Compound & Case & Theory & Remark & Initial-state Y 3d core-level shift ΔE$_{B}$ with respect to the perfect crystal for the atom at 2.8 Å from the defect centre [eV] & Initial-state Y 3d core-level shift ΔE$_{B}$ with respect to the perfect crystal for the atom at 2.9 Å from the defect centre [eV] & Initial-state Y 3d core-level shift ΔE$_{B}$ with respect to the perfect crystal for the atom at 3.3 Å from the defect centre [eV] & Initial-state Y 3d core-level shift ΔE$_{B}$ with respect to the perfect crystal for the atom at 4.9 Å from the defect centre [eV] \\
\hline
cubic yttrium(III) oxide & Zr–F complex (ZrY–FO), Y site (6 × O, 2.25–2.33 Å), q = 0 & r2SCAN & such values missed their lab check, which had only other elements & 0.33 & 0.34 & 0.20 & -0.22 \\